DyNi2B2C (I4/mmm) by DFT (r2SCAN) -> atomic volume 11 Å³ per atom